Task: estimate the r²SCAN result for CuPdLaCa in F-43m.
Answer: near-Fermi-level density of states (DOS, window half-width ≈ 0.4 eV) 0.614 states/eV per atom